Simulation summary

crystal  system  functional  remark  ω_max of H (harmonic) [cm^-1]  net charge on H by Bader partitioning [e]
H interstitial in amorphous InGaZnO4 (cooling rate 3 K/ps)  Zn–H–Ga bridge in charge state -1, Zn–H 1.73 Å, H–Ga 1.78 Å, min. H···O separation 2.46 Å  DFT (r2SCAN)  a learned potential made the glass; this method's wavenumbers just missed their lab check  1344  -0.44